Computed values

formula, symmetry, case, functional, remark, result
single Pt atom adsorbed at the B step edge (triangular microfacet) of Au(111), -, -, r2SCAN+rVV10, "this method missed its lab check on metal adatoms; probably depends on the cell's size; one such structure, met by chance", "adsorption energy from the free atom, once it has entered or rearranged the surface -5.366 eV"
(110)-oriented germanium in which every top surface atom carries one H atom, -, "etch step (*Ge)(*GeH)GeF2 → the surface without it + GeF2(g) (GeF2 leaving; once the site has reacted with 1 HF), 1.36 nm² slab model", r2SCAN+rVV10, not checked against measurements, "reaction energy (to the adsorbed products, before desorption) 0.94 eV"
zincblende GaP, -, "Ru-on-Ga substitution (Ru(Ga)), 1E20 defects/cc, defect charge +1, free-carrier scattering off", HSE06 (partly with r2SCAN force constants) + T-matrix and Boltzmann transport, "the same calculation in r2SCAN missed its lab check on dopants that give free carriers; the defect's scattering is probably a little low; from a small supercell, whose images affect the defect strongly", mean phonon-defect scattering rate from the force-constant change alone (0.5 THz) 0.00085 ns⁻¹; mean phonon-defect scattering rate from the force-constant change alone (1 THz) 0.015 ns⁻¹; mean phonon-defect scattering rate from the force-constant change alone (1.5 THz) 0.15 ns⁻¹; mean phonon-defect scattering rate from the force-constant change alone (2 THz) 1.2 ns⁻¹; mean phonon-defect scattering rate from the force-constant change alone (3 THz) 16 ns⁻¹
(101) face of alpha-cristobalite (SiO₂) bearing 4.9 fluorine atoms per square nanometer, -, "Al atom (bonded to O and 2 C, and to O of the surface) of intact adsorbed AlMe2(OiPr), adsorbed at a surface density of 0.61 × 10¹⁴ per cm²", HSE06 ΔSCF on r2SCAN+rVV10 geometries, "its lab check passed, but had no case like this; its calibration, in a metal, may not carry over", "core-level Al 2p3/2 binding energy (from the vacuum level of the adsorbate-free surface, calibrated to one measured line) 79.97 eV"
hydroxylated m-HfO₂(001) (7.6 bridging OH nm⁻²), -, "reaction O-H* + Ta(NtBu)(NEt2)3 → O-Ta(NtBu)(NEt2)2* + HNEt2 (first ligand exchange), lateral cell area of 1.06 nm²", ωB97M-V//r2SCAN+rVV10, r2SCAN+rVV10 missed its lab check on barriers; a lower path may exist; crowded by its periodic images, activation barrier (from the adsorbed state) 0.44 eV; transition-state energy (relative to the separated reactants) -1.38 eV; reverse barrier (from the adsorbed products) 0.74 eV
amorphous In-Ga oxide (In:Ga = 1:5), -, "O atom (bonded to 3 Ga; 1.57 Å from the defect) at interstitial H (charge +1; as a hydroxyl; nearest metals Ga at 2.4 Å, Ga at 2.5 Å, Ga at 2.6 Å, In at 2.8 Å and Ga at 2.8 Å)", LAK on r2SCAN geometries, such values missed their lab check; a learned potential made the glass, quadrupole coupling C_Q of ¹⁷O 4.08 MHz
protonolysis reaction RhCl₃ + HN(CH₃)₂ → Rh(N(CH₃)₂)Cl₂ + HCl in the gas phase, -, -, ωB97X-D3(BJ), a ground state's spin is unsure, "activation entropy at 298 K and 1 bar (from separated reactants, singlet path) -171.9 J/(mol K); zero-point contribution to the activation enthalpy (from separated reactants, singlet path) -8.6 kJ/mol"
hydroxylated wurtzite ZnO(0001) surface with 5.6 OH per nm² in bridge sites, -, "surface O atom (bonded to 2 H and Zn; donating an H bond to I, donating an H bond to O; 0.6 Å above the adsorbate-free surface's top heavy atom) beside reacted SiH2I2 (split into SiH2 (on O) and 2 × I (on Zn)), adsorbed at a surface density of 0.92 × 10¹⁴ per cm²", HSE06 ΔSCF on r2SCAN+rVV10 geometries, "its lab check passed, but had no case like this; the slab has an unscreened polarization field; the slab's own field lowers the top's lines by roughly 0.2 eV against the substrate's; other products may be lower", "core-level O 1s binding energy (from the vacuum level of the adsorbate-free surface, calibrated to one measured line) 536.31 eV; core-level O 1s binding-energy shift (relative to the substrate's own line) 3.20 eV"
Pd(C₂H₄NO₂)(H₂O)₂+ + C₂H₄NO₂- = Pd(C₂H₄NO₂)₂ + 2 H₂O (in aqueous solution), -, "ligand, in any protonation state: glycinate", PBE0-D3(BJ)/SMD//B3LYP-D4 with 12 explicit outer waters, the same calculation in ωB97M-V/SMD missed its lab check; the method's mean absolute error on like measurements is 3.3 log units, log10 of the binding constant at 25 °C 13.5
alpha-Al₂O₃, No. 167, "Hf-on-Al substitution neighboring the O vacancy (Hf(Al)–V(O)), charge -1, spin 1, about C1 symmetry, nucleus: Hf with 5 O at 2.09 to 2.40 Å, part of the defect and with the most spin", HSE06 hybrid DFT, "hardly checked against measurements for such a metal; the ground state is unsure; the orbital term is left out, and may be large; the isotropic part lacks core polarization", isotropic ¹⁷⁷Hf hyperfine coupling a 12.9 MHz; axial ¹⁷⁷Hf hyperfine coupling b (A∥ = a + 2b) 1.40 MHz
AlH₂F adsorbed on the Al/Ru-terminated RuAl(110) surface, -, -, detailed balance with unit sticking on r2SCAN+rVV10//rev-vdW-DF2, the same calculation in rev-vdW-DF2 missed its lab check on binding energies; the slab's lower magnetic state isn't used, log10 of the desorption rate constant in s⁻¹ (200 °C) -29.0; log10 of the desorption rate constant in s⁻¹ (300 °C) -21.1; log10 of the desorption rate constant in s⁻¹ (400 °C) -15.6
4H-SiC, P63mc, "Mg on Si's site next to Mg on Si's site, 4H polytype, charge +1, spin 5/2, on the hexagonal site of Si and the quasi-cubic site of Si, about Cs symmetry, nucleus: C with 3 Si at 1.85 Å and 1 Mg at 2.11 Å, 3.24 Å from the atom with the most spin", PBEsol on HSE06 geometries, not a gapped ground state in this method, isotropic ¹³C hyperfine coupling a 5.18 MHz; axial ¹³C hyperfine coupling b (A∥ = a + 2b) 5.86 MHz; net spin on the atom (in its Voronoi cell) 0.338 electrons